Computed values

Within rSCAN, a two-dimensional structure of Tl3Ga3Se4Te2 (remark: doubtful) is found to have an electron affinity (EA) of 4.56 eV.
Within HSE06 hybrid DFT, TaIr5 (C2/m) (on the lattice of TaPt5) is found to have a theoretical VBM–CBM gap of 0.00 eV.
Within r2SCAN meta-GGA, IrPtNi4Al6 (I4mm, no. 107) is found to have a bulk modulus K of 191 GPa.
ZrCu2Si (P6_3/mmc, no. 194) was studied in MACE-MPA-0 (machine-learned potential), where its single-crystal elastic constant C44 equals 71.86 GPa, its Poisson's ratio from the Hill-averaged bulk and shear moduli equals 0.325, its longitudinal sound velocity v_l (polycrystalline) equals 5.894 km/s, its transverse wave speed c_T in a polycrystalline solid equals 3.003 km/s and its Debye temperature from elastic wave velocities equals 408.1 K.